Compound	Symmetry	Method	Result
Sc4RuCu2Al	R-3m	r2SCAN meta-GGA	mean atoms-in-molecules (AIM) basin volume for Sc 11.4 Å^3; mean atoms-in-molecules (AIM) basin volume for Ru 27.8 Å^3; mean atoms-in-molecules (AIM) basin volume for Cu 20.9 Å^3; mean atoms-in-molecules (AIM) basin volume for Al 24.5 Å^3
Ba5Br5Ge	C2/m	r2SCAN+rVV10	C_abs/V of a small sphere in water (400–700 nm) 15 μm²/μm³; C_abs/V of a small sphere in water (700–1350 nm) 9.1 μm²/μm³
CaMgO4Pb	Imma	r2SCAN meta-GGA	atomic volume 13.9 Å3/atom
CrGaMn2O6	P1	r2SCAN+U	ΔEf -2.10 eV/atom